Simulation summary

r2SCAN run on InAlNAs (R3m) finished: near-Fermi-level density of states (DOS, window half-width ≈ 0.2 eV) = 0.081 states/eV per atom
r2SCAN+D4 run on Cd3AlGa2Bi3Te3 (Cm), 67% unlike-species pairs, Cm ordering finished: mean atomic volume = 33.2 Å3/atom
HISS run on MoCoPt2 (Pmm2), ↑↓↑↓ spin order finished: net spin moment = 0.00 μ_B/atom
r2SCAN run on RuAu3Al4 (P4/mmm) finished: calculated density = 10.93 g/cm3, mean nearest-neighbour distance = 2.684 Å, lattice parameter a = 4.273 Å, lattice constant c = 6.657 Å, average distance from the Au site to its 12 nearest neighbors = 2.824 Å
PBEsol run on AgAuGa2Te8 (P-1) finished: heat of formation = -0.09 eV/atom
SevenNet-l3i5 (machine-learned potential) run on ordered In0.5Ga0.5Se0.25Te0.75 (R3m), -2.4% biaxial strain parallel to (0001) finished: mean atomic volume = 27.0 Å3/atom
LDA run on Li2HgSiS2Se2 (Fmm2) finished: heat of formation = -0.84 eV/atom
PBEsol run on TiZr2Ru4Ge2Si2 (Immm) (remark: without LO-TO splitting) finished: ω_max(Γ) = 439 cm^-1